Computed values

Formula & Space group & System & Method & Remark & Result & measured \\
\hline
reaction Rh(C2H4)2(acac)* → Rh(CH3C(O)CHC(CH2)O)(C2H4)2* + H* on Rh(211) precovered with 11.2 H per nm² & - & 1.78 nm² cell, acac: acetylacetonate & r²SCAN+rVV10//rev-vdW-DF2 & the same calculation in rev-vdW-DF2 missed its lab check on clean surfaces' barriers; any barrier to entering the layer is left out; the slab's lower magnetic state isn't used & apparent activation energy relative to the gas-phase reactant -2.38 eV & - \\
SnO$_2$ glass & - & one Ar atom, at one cell's lowest site, centred 2.06 Å from the nearest atom of the undisturbed glass, closest contact Ar to O 2.70 Å & r²SCAN+rVV10 & not checked against measurements; a learned potential made the glass; bonds of the glass change & dissolution energy (referenced to the free gas, negative if favorable) 1.86 eV; change in zero-point energy on dissolution 0.03 eV & - \\
hydroxylated m-HfO$_2$($\bar{1}$11) with 2.3 terminal and 2.3 bridging OH groups per nm² & - & band of the O-H stretch of hydrogen-bonded OH bonded to two Hf (the 2nd highest in wavenumber of 3 such; one mode per cell) at the reacting site after the step O-H* + TaCl5 → O-TaCl4* + HCl, 1.3 nm² cell & r²SCAN+rVV10 & not checked against measurements; the product may have lower forms & IR intensity per cell from the dynamic dipole normal to the surface 15 km/mol & - \\
α-quartz SiO$_2$ & P3$_2$21, trigonal & complex of N substituting for O and Zr substituting for Si (N$_\text{O}$–Zr$_\text{Si}$), in its lowest form at each charge & r2SCAN & the pair may not be bound; the supercell may bias an open shell's anisotropy; not checked against measurements & lowest eigenvalue of the elastic dipole tensor in charge state 0 (positive for lattice expansion) 0.1 eV; second-largest principal component of the elastic dipole tensor for charge state 0 (positive if the defect expands the lattice) 6.2 eV; maximum eigenvalue of the elastic dipole tensor P$_{ij}$ for q = 0 (positive = expansive) 11.6 eV & - \\
the aqueous cleavage of the Ge-O bond of Ge(OH)F2-OSiH3 (a cluster model of SiGe's oxide) by acid hydrolysis with H3O⁺ & - & 3 further explicit waters, etchant at 1 mol/L, associative path & ωB97M-V/SMD//B3LYP-D4 & this method missed its lab check; probably too high, as the hydronium must stay beside the bond & ΔG(separated reactants → reactant complex) at 25 °C 34.1 kJ/mol; ΔG of TS1 for Ge-O bond formation at 25 °C with respect to the separate reactants 49.6 kJ/mol; G$_{rel}$ of the 1st intermediate (adduct, T = 25 °C, referenced to separated reactants) 18.3 kJ/mol; G(TS2, 2 H transfers) − G(separated reactants) at 25 °C 41.0 kJ/mol; G$_{rel}$ of intermediate 2 (adduct, 25 °C, reference: reactants at infinite separation) 30.6 kJ/mol; Gibbs free energy of TS3 (H transfer) relative to the separated reactants at 25 °C 34.7 kJ/mol & - \\
c-Si & - & complex of substitutional Pt and F at an interstitial site (Pt$_\text{Si}$–F$_\text{i}$), net spin 1 μB at charge 0 and 0 μB at charge -1, in a metastable form at charge -1 & HSE06 & such values missed their lab check & photoluminescence linewidth at 0 K for recombination of a valence-band hole with the defect in charge state -1 0.12 eV & - \\
Co & Fm-3m & (111) surface, unreconstructed & RPBE on rescaled PBEsol geometries & not checked against measurements & surface energy σ 1.84 J m⁻² & Co (Fm-3m): mean surface energy 1.95 J/m² (solid at melting point) \\
(100) germanium with a 2×1 dimer reconstruction and every dimer atom singly H-terminated & - & etch step (*Ge)2(*GeH)Ge• + COF2(g) → (*Ge)2(*GeH)GeF + COF(g) (the dangling bond taking F from COF2), 1.28 nm² cell & transition-state theory on r²SCAN+rVV10 & this method missed its lab check on barriers; semilocal DFT tends to lower or remove radicals' barriers & log₁₀[r(1 Torr, 25 °C)/s⁻¹] for reaction from the gas phase (r per free site) -13.6; log₁₀[r(1 Torr, 250 °C)/s⁻¹] for reaction from the gas phase (r per free site) -6.6; log₁₀[r(1 Torr, 600 °C)/s⁻¹] for reaction from the gas phase (r per free site) -2.6; common logarithm of the rate coefficient in s⁻¹ for crossing the barrier from the adsorbed state at 25 °C -6.7; common logarithm of the rate coefficient in s⁻¹ for crossing the barrier from the adsorbed state at 250 °C 1.6; common logarithm of the rate coefficient in s⁻¹ for crossing the barrier from the adsorbed state at 600 °C 6.1 & - \\
ordered GeSe$_{0.75}$S$_{0.25}$ & P$\bar{1}$, triclinic & Bi substituting for S (Bi$_\text{S}$), an ordered alloy & DD-RSH-CAM & - & distance between Bi and its nearest neighbor Ge in the +1 charge state 2.79 Å; Bi dopant offset from the lattice site at q = +1 0.44 Å; distance between Bi and its nearest neighbor Ge in the 0 charge state 2.78 Å; Bi dopant offset from the lattice site at q = 0 0.18 Å; distance between Bi and its nearest neighbor Ge in the -1 charge state 2.77 Å; Bi dopant offset from the lattice site at q = -1 0.25 Å & - \\
monoclinic ZrO$_2$ & P2$_1$/c, monoclinic & complex of C substituting for O and Ti substituting for Zr (C$_\text{O}$–Ti$_\text{Zr}$), charge +1, spin 1/2, on the O site with 3 Zr at a mean 2.09 Å, about C1 symmetry, nucleus: O with 3 Zr at 2.04 to 2.15 Å, 2.85 Å from the atom with the most spin & PBEsol on HSE06 geometries & this charge is never the stable one & isotropic hyperfine interaction with the oxygen-17 nucleus -11.7 MHz; anisotropic ¹⁷O hyperfine coupling constant b (A∥ = a + 2b) -4.43 MHz; ¹⁷O C$_Q$ 0.57 MHz; N↑ − N↓ in the atom's Voronoi cell 0.034 electrons & - \\
a-InZnO (In:Zn = 5:1) & - & In atom (bonded to 5 O and 1 H; to 6 O without the defect; 1.97 Å from the defect) at an O vacancy holding one H (charge +1; as H on metal; the missing O was bonded to 1 In and 2 Zn; nearest metals Zn at 1.8 Å, Zn at 1.9 Å, In at 2.0 Å, In at 3.2 Å and In at 3.7 Å) & HSE06 on r²SCAN geometries & such values missed their lab check, which had only other elements; a learned potential made the glass & C_Q (e²qQ/h) of ¹¹⁵In -146 MHz & - \\
a shorted capacitor of polar (Pca21) ZrO2 (001) between Mo(110) electrodes & - & 8 cation planes thick, bcc Mo strained to fit the film, abrupt single-domain model, polarization counted from cubic fluorite, with 1/2 O added for each outermost cation at its top interface, polarized away from the top interface & PBEsol on r²SCAN+rVV10 geometries & the same calculation in HSE06 missed its lab check & electron barrier Φ$_e$ at the interface with negative bound polarization charge 1.04 eV; electron SBH at the interface on the head side of the polarization vector 1.23 eV; hole barrier height for polarization directed away from the interface 2.79 eV; hole Schottky barrier height with polarization pointing toward the interface 2.60 eV & - \\
the reaction Co(CO)4(g) + 2 SiH3Cl(g) → CoSi(s) + SiCl2(g) + 4 CO(g) + 3 H2(g) & - & - & r²SCAN+rVV10//rev-vdW-DF2 & this method missed its lab check, putting depositions too far uphill & electronic energy of reaction 2.92 eV; ΔG$_{rxn}$ (200 °C, each gas at 1 bar) -0.35 eV; ΔG$_{rxn}$ (300 °C, each gas at 1 bar) -0.96 eV; ΔG$_{rxn}$ (400 °C, each gas at 1 bar) -1.58 eV & - \\
Fe GB diffusion in fcc Al (along the Σ7 (321)[$\bar{1}$11] symmetric tilt GB) & - & - & PBEsol & the same calculation in r2SCAN missed its lab check; metastable, as the host can rebuild around the defect & Fe_Al–V_Al pair migration barrier along [$\bar{1}$11] 1.30 eV; Fe_Al–V_Al pair migration barrier along [1$\bar{4}$5] 1.30 eV & - \\
4H-SiC & P6$_3$mc, hexagonal & Pb substituting for C (Pb$_\text{C}$), 4H polytype, hexagonal (h) C site, neutral & PBEsol (partly with r²SCAN force constants) + T-matrix & not checked against measurements; from a small supercell, whose images affect the defect strongly & lowest resonant phonon-scattering frequency, sharp or broad, from the scattering phase shifts 2.8 THz & - \\
gas-phase reaction Cu(iPr-amd) + NH$_2$ → Cu(CH$_3$CH(CH$_3$)NC(CH$_3$)NC(CH$_3$)CH$_3$) + NH$_3$ & - & iPr-amd: N,N'-diisopropylacetamidinate & transition-state theory with Eckart tunneling on PBE0-D3(BJ)//ωB97X-D3(BJ) & not checked against measurements; in ωB97M-V at 300 °C it's limited by collisions, so only an upper bound; overstated, as the saddle lies below the reactants & log10 rate constant (cm3 molecule-1 s-1, 100 °C, high-P limit) -9.2; log10 rate constant (cm3 molecule-1 s-1, 200 °C, high-P limit) -9.2; log10 rate constant (cm3 molecule-1 s-1, 300 °C, high-P limit) -9.1; log10 rate constant (cm3 molecule-1 s-1, 400 °C, high-P limit) -9.1 & - \\
wurtzite GaN & P6$_3$mc, hexagonal & complex of Fe substituting for Ga and a vacant Ga site (Fe$_\text{Ga}$–Va$_\text{Ga}$), net spin 2 μB at charge 0 and 3 μB at charge -1 & HSE06 & the spin is unsure; may be a broken-symmetry spin state; such values missed their lab check & Franck–Condon relaxation energy in charge state 0 after a vertical transition from charge state -1 0.48 eV; Huang–Rhys factor for lattice relaxation after the charge-state change -1 → 0, evaluated in charge state 0 11; 1D effective phonon energy ħΩ, charge 0, 0/-1 CCD 34 meV; Franck–Condon relaxation energy in charge state -1 after a vertical transition from charge state 0 0.46 eV; Huang–Rhys factor for lattice relaxation after the charge-state change 0 → -1, evaluated in charge state -1 10; 1D effective phonon energy ħΩ, charge -1, 0/-1 CCD 37 meV & - \\
alpha-Al$_2$O$_3$ & - & complex of La substituting for Al and Cu at an interstitial site (La$_\text{Al}$–Cu$_\text{i}$), charge +3, spin 1, about C1 symmetry, nucleus: O with 1 Cu at 1.92 Å and 4 Al at 1.93 to 2.14 Å, 1.92 Å from the atom with the most spin & r²SCAN on HSE06 geometries & in a test radical the isotropic part was over 25% off the all-electron value & isotropic hyperfine interaction with the oxygen-17 nucleus -21.5 MHz; anisotropic ¹⁷O hyperfine coupling constant b (A∥ = a + 2b) -14.4 MHz & - \\
Se-site Sc in free-standing 2H-WSe$_2$ single layer & - & - & r²SCAN+rVV10 & such values missed their lab check & charge-state transition level (0/+) referenced to the VBM 0.22 eV; charge-state transition level (0/+) under the CBM 1.48 eV; absolute (+1/0) transition level (vacuum level = 0) -5.12 eV; charge-state transition level (-/0) referenced to the VBM 1.30 eV; charge-state transition level (-/0) under the CBM 0.40 eV; absolute (0/-1) transition level (vacuum level = 0) -4.05 eV & - \\
NH$_2$O⁻ attack in aqueous solution that breaks the Si–Si bond of SiF-Si at a (111)-type corner of a ten-atom silicon cage passivated with hydrogen & - & 3 further explicit waters, etchant at 1 mol/L, associative path & ωB97M-V/C-PCM//B3LYP-D4 & this method missed its lab check & activation free energy at 25 °C (largest rise from the reactants or any earlier minimum) 42.2 kJ/mol; log10 of the reaction rate per bond in 1/s from the Eyring equation at 25 °C with 1 M etchant 5.4 & - \\
reaction Ir(C2H4)2(Cp)* + H* → Ir(C2H4)2* + CpH* on Ir(100) & - & - & rev-vdW-DF2 & this method puts whole depositions too far uphill; a bond is so stretched that an adsorbate may be little more than its pieces & surface reaction energy ΔE, each adsorbate in its own cell -3.41 eV & - \\
a-GaZnO (Ga:Zn = 1:1) & - & O atom (neighbours Ga at 1.81 Å (which has 4 O), Zn at 1.90 Å (4 O), Zn at 1.98 Å (4 O)), defect-free, quenched sample 5, 1 eV broadening, energy scale calibrated to ZnO's measured peak & r²SCAN with half a core hole & not checked against measurements; a learned potential made the glass & height of the only peak in the O K-edge absorption cross-section 1.33 Mb & - \\
IrSi & Pnma, orthorhombic & Re diffusion via vacancies, on Ir's site, paired with a vacancy of Ir, axes b < a < c & PBEsol on r²SCAN geometries & the same calculation in r2SCAN missed its lab check & extrinsic diffusion activation energy (fixed vacancy concentration) 3.01 eV & - \\
the reaction CH3CHC* → CH2CHC* + H* on Sc/Si-terminated ScSi(010) (axes c < a < b) & - & - & optB88-vdW//rev-vdW-DF2 & not checked against measurements & surface reaction energy ΔE, each adsorbate in its own cell -0.05 eV & - \\
clean InAs(110) & - & reaction Zn (adatom) + In (top layer) → Zn (top layer) + In (adatom) (incorporation of an adatom), 1.57 nm² cell & HSE06-D3(BJ)//r²SCAN+rVV10 & not checked against measurements & incorporation energy (negative if favourable) -0.52 eV & - \\
zinc-blende GaAs & F-43m & Cr on Ga's site, neutral, 3 unpaired electrons & HSE06 & rough, as its electronic state depends on the k-points; rough, as an atom is too loosely held to be harmonic & minimum principal value of the onsite force-constant tensor Φ$_{ii}$ of the chromium atom 9.1 eV/Å²; on-site IFC of Cr (intermediate axis) 9.1 eV/Å²; on-site IFC of Cr (stiffest axis) 10.4 eV/Å² & - \\
non-crystalline SiO$_2$ on top of a single MoS$_2$ monolayer & - & O vacancy (charge 0; 7.6 Å into the amorphous SiO2 from the interface; nearest its centre are Si at 1.4 Å, Si at 1.4 Å and O at 2.3 Å) in a stack & PBEsol on HSE06+D3(BJ) geometries & atoms' shifts narrowly missed their lab check; one small model of the interface & mean initial-state Si 2p core-level shift (CLS) in binding energy due to the defect for 2 atoms at 1.4 Å from its centre -0.15 eV; O 1s ΔBE due to the defect (initial state, single atom, r = 2.3 Å from the defect centre) 0.09 eV; O 1s ΔBE due to the defect (initial state, single atom, r = 2.4 Å from the defect centre) -0.06 eV; O 1s ΔBE due to the defect (initial state, single atom, r = 2.5 Å from the defect centre) 0.04 eV; mean initial-state O 1s core-electron binding energy shift (ΔCEBE) induced by the defect on 2 atoms lying 2.6 Å from its centre, the lower in value of 2 classes at that radius -0.03 eV; initial-state O 1s BE shift due to the defect for the atom with the higher of 2 distinct values 2.6 Å from its center 0.15 eV & - \\
wurtzite ZnO(10$\bar{1}$0) surface, hydroxylated to 3.0 terminal OH nm⁻² and 3.0 bridging OH nm⁻², with 3.0 H$_2$O nm⁻² & - & reaction O-H* + AlMe2(OiPr) → O-AlMe(OiPr)* + CH4 (first ligand exchange), 1.34 nm² cell & HSE06-D3(BJ)//r²SCAN+rVV10 & r2SCAN+rVV10 missed its lab check on barriers & activation barrier from the adsorbed state 0.91 eV; TS energy vs. separated reactants -1.26 eV; E$_a$,rev (from adsorbed products) 0.82 eV & - \\
uncovered Mo(110) surface & - & reaction B2H6 → H* + B2H5* (dissociative adsorption), 1.12 nm² cell & r²SCAN+rVV10 & not checked against measurements & adsorption energy before reaction, E(adsorbed) − E(separated) -1.25 eV; energy of the product relative to the separated reactants -2.07 eV & - \\
a-GaZnO (Ga:Zn = 5:1) & - & Ga atom (bonded to 5 O at 1.89 to 1.97 Å), defect-free, quenched sample 3 & r2SCAN & such values missed their lab check; a learned potential made the glass & ⁷¹Ga quadrupolar coupling constant C_Q 17.5 MHz; EFG asymmetry parameter η 0.67 & - \\
rutile GeO2 (P42/mnm) with Mo on 2.08% of the Ge sites (7.5×10²⁰ cm⁻³) & - & periodic array of neutral dopants, at the undoped r2SCAN lattice, no spin-orbit coupling & LAK on r²SCAN geometries & not checked against measurements & band center of the lowest minority-spin Mo d-derived CB state above the valence-band maximum 3.83 eV; lower edge of the lowest minority-spin Mo d band in the conduction band relative to the VBM 3.71 eV; upper edge of the lowest minority-spin Mo d band in the conduction band, above the VBM 3.90 eV; filling of the lowest minority-spin molybdenum d level in the conduction band 0.0 %; Mo weight of the lowest minority-spin Mo d level in the conduction band 79 % & - \\
reaction Si2H6* + Cl* → SiH3SiH2* + HCl* on Ni-terminated δ-Ni2Si(100) (axes b < a < c) precovered with 5.7 Cl per nm² & - & 1.05 nm² cell & RPBE//rev-vdW-DF2 & - & ΔE$_a$,app (covered − clean), with gas-phase reference states 2.25 eV & - \\